{"formula": "NaErP2S6", "sg": "P-1, No. 2", "xc": "r2SCAN", "mass per unit volume [g/cm3]": 3.30, "energy above the convex hull of competing phases [meV per atom]": -30}